{"compound": "4H-SiC", "space_group": "P63mc", "system": "vacancy of C, on the quasi-cubic site of C, net spin 0 μB at charge 0 and 1 μB at charge -1", "method": "DD-r2SCAN + one-dimensional multiphonon theory with HSE06 coupling", "remark": "a lower electronic state was found; one charge is never the lowest (negative U); the carrier changes its orbital on the way; from an extrapolated curve; such values missed their lab check badly, and real capture can be far faster", "direct MPE electron capture cross section at 300 K (initial charge 0) [cm²]": 1.8e-16}
{"compound": "wurtzite GaN", "space_group": "P63mc", "system": "Si on Ga's site next to a vacancy of N, net spin 1 μB at charge +3 and 0 μB at charge +2, in a metastable form at charge +2", "method": "HISS + one-dimensional multiphonon theory with HSE06 coupling", "remark": "one charge is never the lowest (negative U); the pair isn't bound at some charges; other routes probably dominate; the repulsion is overstated; such values missed their lab check badly, and real capture can be far faster", "direct NMP hole capture cross section, 300 K, charge state +2 [cm²]": 4.9e-21}
{"compound": "monoclinic InGaZnO₄", "space_group": "#10", "system": "Li-vacancy pair (LiZn–VIn), with an ordered cation distribution, In sublattice site surrounded by 6 O at 2.19 Å on average, net spin moment 2 μB when the charge is 0 and 1 μB when it is -1", "method": "HISS + one-dimensional multiphonon theory with HSE06 coupling", "remark": "the same atoms are lower as another defect; such values missed their lab check badly, and real capture can be far faster", "direct MPE electron capture cross section at 300 K (initial charge 0) [cm²]": 4.5e-18}
{"compound": "beta-Si₃N₄", "system": "interstitial Rh (Rhᵢ), spin magnetic moments of 1 and 0 μB in charge states 0 and -1, respectively", "method": "DD-r2SCAN + one-dimensional multiphonon theory with HSE06 coupling", "remark": "the carrier changes its orbital on the way; such values missed their lab check badly, and real capture can be far faster", "direct MPE electron capture cross section at 300 K (initial charge 0) [cm²]": 4.6e-19}